{"compound": "intermetallic TiRuNiAl", "space_group": "F-43m, #216", "method": "PET-OMAD-S (machine-learned potential)", "isotropic aggregate VP [km/s]": 5.668, "S-wave velocity of the polycrystalline material [km/s]": 2.259, "Debye temperature from elastic constants [K]": 323.6}
{"compound": "Al5P4Sb", "space_group": "Cm", "method": "DFT-PBEsol", "isotropic aggregate VP [km/s]": 6.808, "S-wave velocity of the polycrystalline material [km/s]": 3.790, "Debye temperature from elastic constants [K]": 448.9}
{"compound": "intermetallic La2Cu2Al5Ga", "space_group": "Amm2, #38", "method": "DFT-r2SCAN", "isotropic aggregate VP [km/s]": 5.647, "S-wave velocity of the polycrystalline material [km/s]": 3.372, "Debye temperature from elastic constants [K]": 413.1}
{"compound": "Sn4PbGeSi2", "space_group": "I-4", "method": "DFT (LDA)", "isotropic aggregate VP [km/s]": 4.147, "S-wave velocity of the polycrystalline material [km/s]": 2.440, "Debye temperature from elastic constants [K]": 264.4}
{"compound": "intermetallic La2Au3Ag", "space_group": "Pmm2, #25", "method": "DFT-PBEsol", "isotropic aggregate VP [km/s]": 2.982, "S-wave velocity of the polycrystalline material [km/s]": 1.244, "Debye temperature from elastic constants [K]": 146.5}
{"compound": "Ca2In2I5Cl", "space_group": "Amm2, #38", "method": "DFT-PBEsol", "isotropic aggregate VP [km/s]": 2.676, "S-wave velocity of the polycrystalline material [km/s]": 1.446, "Debye temperature from elastic constants [K]": 145.9}
{"compound": "InGa2AlP3Sb", "space_group": "Cm, #8", "method": "PET-OMAD-S (machine-learned potential)", "isotropic aggregate VP [km/s]": 5.047, "S-wave velocity of the polycrystalline material [km/s]": 2.776, "Debye temperature from elastic constants [K]": 322.1}
{"compound": "BaSr2Zn3O6 (barium strontium zinc oxide)", "space_group": "C2, #5", "method": "DFT-HSE06", "isotropic aggregate VP [km/s]": 5.197, "S-wave velocity of the polycrystalline material [km/s]": 2.585, "Debye temperature from elastic constants [K]": 344.4}